With GGA-PBEsol, we obtain for HfO2 + 6.25 at.% Ba + 12.5 at.% Ta (cation basis), orthorhombic Pbca, antipolar (relaxed lattice parameters and positions (zero stress), one Hf26Ta4Ba2O64 SQS, no configurational averaging) (remark: not checked against measurements) a relative energy with respect to the ferroelectric Pca2_1 phase of -17.0 meV per formula unit.

Calculations on the antipolar Pbca phase of Hf0.75Zr0.25O2 with Ga substituted on 6.25% of the cation sites and 1.56% of the O sites vacant for charge compensation (relaxed lattice parameters and positions (zero stress), one Hf23Zr7Ga2O63 SQS, no configurational averaging) with r²SCAN+rVV10 (remark: not checked against measurements) yield a relative energy with respect to the ferroelectric Pca2_1 phase of -6.7 meV per formula unit.

With r²SCAN+rVV10, we obtain for antipolar orthorhombic (Pbca) HfO2 with Al on 3.12% of the cation sites and H on 1.56% of the anion sites (stress-free, one quasi-random Hf31AlO63H cell) (remark: not checked against measurements) a relative energy with respect to the ferroelectric Pca2_1 phase of -11.7 meV per formula unit.

Calculations on antipolar orthorhombic (Pbca) Hf0.75Zr0.25O2 with Ca on 3.12% of the cation sites and compensating vacancies on 1.56% of the O sites (stress-free, one quasi-random Hf23Zr8CaO63 cell) with GGA-PBEsol (remark: not checked against measurements) yield a relative energy with respect to the ferroelectric Pca2_1 phase of -15.1 meV per formula unit.

With r²SCAN, we obtain for (Ba,Ta)-codoped HfO2 in the non-polar Pbcn phase, with Ba on 3.12% and Ta on 6.25% of cation sites (relaxed lattice parameters and positions (zero stress), one Hf29Ta2BaO64 SQS, no configurational averaging) (remark: not checked against measurements) a relative energy with respect to the ferroelectric Pca2_1 phase of 1.8 meV per formula unit.

Calculations on monoclinic Hf0.25Zr0.75O2, space group P21/c, doped with calcium (3.12% of cation sites) and containing 1.56% compensating oxygen vacancies (relaxed lattice parameters and positions (zero stress), one Zr24Hf7CaO63 SQS, no configurational averaging) with r²SCAN+rVV10 (remark: not checked against measurements) yield a relative energy with respect to the ferroelectric Pca2_1 phase of -30.5 meV per formula unit.

With DFT-LDA, we obtain for non-polar orthorhombic (Pbcn) HfO2 with S on 3.12% of the anion sites (Hf32O62S2 supercell, cell shape and volume relaxed to zero stress) (remark: not checked against measurements) a relative energy with respect to the ferroelectric Pca2_1 phase of 88.7 meV per formula unit.

With r²SCAN+rVV10, we obtain for HfO2:Ca,Nb (6.25 and 12.5 cat%, respectively) in the monoclinic P21/c phase (relaxed lattice parameters and positions (zero stress), one Hf26Nb4Ca2O64 SQS, no configurational averaging) (remark: not checked against measurements) a relative energy with respect to the ferroelectric Pca2_1 phase of -59.8 meV per formula unit.

With HSE06 on r²SCAN+rVV10 geometries, we obtain for t-ZrO2 (P42/nmc) with 12.5% Al on cation sites, compensating O vacancies on 3.12% of O sites, and the dopants clustered on neighbouring sites (Zr28Al4O62 supercell, cell shape and volume relaxed to zero stress) (remark: the same calculation in r2SCAN+rVV10 missed its lab check) a relative energy with respect to the ferroelectric Pca2_1 phase of -11.5 meV per formula unit.

With GGA-PBEsol, we obtain for antipolar orthorhombic (Pbca) Hf0.5Zr0.5O2 with Sc on 6.25% of the cation sites and Cl on 3.12% of the anion sites (stress-free, one quasi-random Hf15Zr15Sc2O62Cl2 cell) (remark: not checked against measurements) a relative energy with respect to the ferroelectric Pca2_1 phase of -15.7 meV per formula unit.

With r²SCAN, we obtain for the antipolar Pbca phase of Hf0.25Zr0.75O2 with Sc substituted on 6.25% of the cation sites and 1.56% of the O sites vacant for charge compensation (relaxed lattice parameters and positions (zero stress), one Zr23Hf7Sc2O63 SQS, no configurational averaging) (remark: not checked against measurements) a relative energy with respect to the ferroelectric Pca2_1 phase of -8.6 meV per formula unit.

With r²SCAN+rVV10, we obtain for Y,H-codoped monoclinic Hf0.5Zr0.5O2 (P21/c) with Y on 3.12% of cation sites and H on 1.56% of anion sites (relaxed lattice parameters and positions (zero stress), one Zr16Hf15YO63H SQS, no configurational averaging) (remark: not checked against measurements) a relative energy with respect to the ferroelectric Pca2_1 phase of -35.2 meV per formula unit.

Calculations on Al,Cl-codoped monoclinic ZrO2 (P21/c) with Al on 6.25% of cation sites and Cl on 3.12% of anion sites (relaxed lattice parameters and positions (zero stress), one Zr30Al2O62Cl2 SQS, no configurational averaging) with HSE06 on r²SCAN+rVV10 geometries (remark: not checked against measurements) yield a relative energy with respect to the ferroelectric Pca2_1 phase of -56.1 meV per formula unit.

Calculations on P42/nmc tetragonal ZrO2 containing 3.12% germanium and 3.12% titanium on the metal sites (relaxed lattice parameters and positions (zero stress), one Zr30GeTiO64 SQS, no configurational averaging) with DFT-LDA (remark: the same calculation in r2SCAN+rVV10 missed its lab check) yield a relative energy with respect to the ferroelectric Pca2_1 phase of -15.7 meV per formula unit.

With DFT-LDA, we obtain for Hf0.5Zr0.5O2 + 12.5 at.% Sc + 6.25 at.% Mo (cation basis), orthorhombic Pbca, antipolar (relaxed lattice parameters and positions (zero stress), one Hf13Zr13Sc4Mo2O64 SQS, no configurational averaging) (remark: not checked against measurements) a relative energy with respect to the ferroelectric Pca2_1 phase of -8.0 meV per formula unit.

Calculations on non-polar orthorhombic (Pbcn) HfO2 with C on 3.12% of the anion sites and compensating vacancies on 3.12% of the O sites (stress-free, Hf32C2O60 cell) with GGA-PBEsol (remark: not checked against measurements) yield a relative energy with respect to the ferroelectric Pca2_1 phase of 99.0 meV per formula unit.

Calculations on ZrO2:Zn,W (3.12 and 3.12 cat%, respectively) in the monoclinic P21/c phase (relaxed lattice parameters and positions (zero stress), one Zr30ZnWO64 SQS, no configurational averaging) with GGA-PBEsol (remark: not checked against measurements) yield a relative energy with respect to the ferroelectric Pca2_1 phase of -48.9 meV per formula unit.

Calculations on tetragonal (P42/nmc) Hf0.5Zr0.5O2 with Se on 3.12% of the anion sites (stress-free, one quasi-random Hf16Zr16O62Se2 cell) with GGA-PBEsol (remark: the same calculation in r2SCAN+rVV10 missed its lab check; the tetragonal cell is distorted, and is tetragonal only on average) yield a relative energy with respect to the ferroelectric Pca2_1 phase of 26.7 meV per formula unit.

With DFT-LDA, we obtain for La/Gd co-doped Hf0.5Zr0.5O2 (6.25/6.25 cat.%, antipolar o-phase, Pbca) with 3.12% of its O sites vacant for charge balance (relaxed lattice parameters and positions (zero stress), one Hf14Zr14La2Gd2O62 SQS, no configurational averaging) (remark: not checked against measurements) a relative energy with respect to the ferroelectric Pca2_1 phase of 0.9 meV per formula unit.

With r²SCAN, we obtain for the antipolar Pbca phase of ZrO2 with 3.12% cation-site V and 1.56% anion-site N substitution (relaxed lattice parameters and positions (zero stress), one Zr31VO63N SQS, no configurational averaging) (remark: not checked against measurements) a relative energy with respect to the ferroelectric Pca2_1 phase of -2.3 meV per formula unit.

Calculations on La-doped antipolar Pbca HfO2 (La on 12.5% of cation sites, compensating vacancies on 3.12% of O sites) with the dopants filling adjacent cation planes normal to the polar-phase b axis one after another (Hf28La4O62 supercell, cell shape and volume relaxed to zero stress) with HSE06 on r²SCAN+rVV10 geometries (remark: not checked against measurements) yield a relative energy with respect to the ferroelectric Pca2_1 phase of -7.3 meV per formula unit.

With r²SCAN+rVV10, we obtain for monoclinic (P21/c) Hf0.5Zr0.5O2 with La on 12.5% of the cation sites and W on 6.25% of the cation sites (stress-free, one quasi-random Hf13Zr13La4W2O64 cell) (remark: not checked against measurements; the monoclinic phase is strongly distorted) a relative energy with respect to the ferroelectric Pca2_1 phase of -27.6 meV per formula unit.

Calculations on the antipolar Pbca phase of Hf0.5Zr0.5O2 with Tm substituted on 12.5% of the cation sites and 3.12% of the O sites vacant for charge compensation (relaxed lattice parameters and positions (zero stress), one Hf14Zr14Tm4O62 SQS, no configurational averaging) with r²SCAN (remark: not checked against measurements) yield a relative energy with respect to the ferroelectric Pca2_1 phase of -0.9 meV per formula unit.

With GGA-PBEsol, we obtain for antipolar orthorhombic (Pbca) Hf0.25Zr0.75O2 with Ga on 6.25% of the cation sites and compensating vacancies on 1.56% of the O sites (stress-free, one quasi-random Zr23Hf7Ga2O63 cell) (remark: not checked against measurements) a relative energy with respect to the ferroelectric Pca2_1 phase of 1.5 meV per formula unit.

Calculations on P42/nmc tetragonal HfO2 containing 6.25% calcium and 6.25% tungsten on the metal sites (relaxed lattice parameters and positions (zero stress), one Hf28Ca2W2O64 SQS, no configurational averaging) with r²SCAN+rVV10 (remark: this method missed its lab check; the tetragonal cell is distorted, and is tetragonal only on average) yield a relative energy with respect to the ferroelectric Pca2_1 phase of 23.5 meV per formula unit.

With r²SCAN+rVV10, we obtain for P42/nmc tetragonal Hf0.5Zr0.5O2 containing 3.12% germanium and 3.12% cerium on the metal sites (relaxed lattice parameters and positions (zero stress), one Hf15Zr15GeCeO64 SQS, no configurational averaging) (remark: this method missed its lab check) a relative energy with respect to the ferroelectric Pca2_1 phase of 14.2 meV per formula unit.

With DFT-LDA, we obtain for ZrO2:Sr,Ta (3.12 and 6.25 cat%, respectively) in the monoclinic P21/c phase (relaxed lattice parameters and positions (zero stress), one Zr29Ta2SrO64 SQS, no configurational averaging) (remark: not checked against measurements) a relative energy with respect to the ferroelectric Pca2_1 phase of -34.4 meV per formula unit.

With r²SCAN+rVV10, we obtain for tetragonal (P42/nmc) Hf0.5Zr0.5O2 with S on 6.25% of the anion sites (stress-free, one quasi-random Hf16Zr16O60S4 cell) (remark: this method missed its lab check; the tetragonal cell is distorted, and is tetragonal only on average) a relative energy with respect to the ferroelectric Pca2_1 phase of 51.5 meV per formula unit.

Calculations on Hf0.5Zr0.5O2 + 6.25 at.% Al + 3.12 at.% W (cation basis), orthorhombic Pbca, antipolar (relaxed lattice parameters and positions (zero stress), one Zr15Hf14Al2WO64 SQS, no configurational averaging) with DFT-LDA (remark: not checked against measurements) yield a relative energy with respect to the ferroelectric Pca2_1 phase of -2.5 meV per formula unit.

With GGA-PBEsol, we obtain for (Si,Ce)-codoped Hf0.5Zr0.5O2 in the non-polar Pbcn phase, with Si on 3.12% and Ce on 3.12% of cation sites (relaxed lattice parameters and positions (zero stress), one Hf15Zr15SiCeO64 SQS, no configurational averaging) (remark: not checked against measurements) a relative energy with respect to the ferroelectric Pca2_1 phase of 71.1 meV per formula unit.

Calculations on La,Cl-codoped monoclinic ZrO2 (P21/c) with La on 3.12% of cation sites and Cl on 1.56% of anion sites (relaxed lattice parameters and positions (zero stress), one Zr31LaO63Cl SQS, no configurational averaging) with GGA-PBEsol (remark: not checked against measurements) yield a relative energy with respect to the ferroelectric Pca2_1 phase of -47.9 meV per formula unit.

With r²SCAN+rVV10, we obtain for non-polar orthorhombic (Pbcn) Hf0.75Zr0.25O2 with Ba on 3.12% of the cation sites and compensating vacancies on 1.56% of the O sites (stress-free, one quasi-random Hf23Zr8BaO63 cell) (remark: not checked against measurements) a relative energy with respect to the ferroelectric Pca2_1 phase of 78.8 meV per formula unit.